Q: What does hybrid DFT (HSE06) give for a C atom (bonded to 1 H at 1.11 Å and 3 Si at 1.84 to 1.88 Å; bonded to the added H; 1.1 Å into the 4H-SiC from the interface at the C face (000-1) of 4H-SiC) at interstitial H (charge -1; 2.1 Å into the 4H-SiC from the interface at the C face (000-1) of 4H-SiC) in a stack of nitrided SiO2 on the 4H-SiC{0001} faces (remark: one small model of the interface)?
A: The IAO partial charge on C in the ground state is -1.07 e.

Task: estimate the hybrid DFT (HSE06) result for an added C atom (bonded to 1 H at 1.11 Å and 3 Si at 1.95 to 1.96 Å; 4.0 Å into the Si from the interface) at C on Si's site with added H (charge 0; spin moment 1 μB; 3.7 Å into the Si from the interface) in a stack of SiO2/Si(001) stack (remark: one small model of the interface).
Answer: IAO partial charge on C in the ground state -0.83 e